Simulation summary

formula; method; remark; Nb_Rh–V_Rh pair migration barrier [eV]
Nb diffusion in bulk Rh; RPBE; the same calculation in r2SCAN missed its lab check; 1.83